Meep, on r2SCAN predicts that TiP-type AsHf has a contrast of the mask's dense lines of 95.2 % and a mask's difference in best focus between two pitches of 5.9 nm.

Meep, on r2SCAN+rVV10 gives Ni<sub>7</sub>InAs<sub>2</sub> (nickel indium arsenide) (#139) a contrast of the mask's dense lines of 96.4 % and a mask's difference in best focus between two pitches of 5.9 nm.

Meep, on r2SCAN gives L10 manganese aluminum a contrast of the mask's dense lines of 93.8 % and a mask's difference in best focus between two pitches of 8.1 nm.

Meep, on r2SCAN gives PrNi2Sn2 (I4/mmm) a contrast of the mask's dense lines of 92.2 % and a mask's difference in best focus between two pitches of 9.3 nm.